According to transition-state theory on r2SCAN+rVV10, the reaction Mo(NMe2)4 → Mo(NMe2)3* + NMe2* (Mo(NMe2)4 = tetrakis(dimethylamido)molybdenum) at a full inhibitor layer of aniline (bound by aniline → C6H6N* + ½ H2; 2.6 per nm²), less one molecule per cell, on Mo (110), bare (1.54 nm² cell, gas at 10 Pa) (remark: not checked against measurements; an unconfirmed saddle; its electronic state is in doubt; the product can fall back, so it assumes a further step that takes 1 s; with estimated vibrations) has a log10 of net reaction events per site per second at 150 °C, disregarding competing reactions of -8.7, a log10 of net reaction events per site per second at 250 °C, disregarding competing reactions of -10.3 and a log10 of net reaction events per site per second at 350 °C, disregarding competing reactions of -11.4.
According to ωB97X-D3(BJ), gaseous TeH(NEtMe)⁻ (doublet, in loosely held pieces, anion of: (ethylmethylamido)hydridotellurium) has a distance between the closest pair of tellurium and hydrogen atoms of 1.663 angstrom and a tellurium–nitrogen distance of 4.584 angstrom.